We ran r2SCAN+rVV10//rev-vdW-DF2 on the reaction Ru(dmpd)* + O* → Ru(CH3C(CH2)CC(CH2)CH3)* + OH* on Ru(10-11) (dmpd: 2,4-dimethylpentadienyl) (remark: the same calculation in rev-vdW-DF2 missed its lab check) and found that its activation barrier from reactants adsorbed at infinite separation is 1.77 eV.